{"compound": "CoNi7Ge4Si4", "space_group": "Pm", "method": "DFT (r2SCAN)", "lattice constant a [Å]": 5.183, "lattice constant b [Å]": 3.373, "lattice constant c [Å]": 11.47, "density [g/cm³]": 7.226, "mean distance to the nearest neighbour [Å]": 2.290, "β of the conventional cell [°]": 90.00}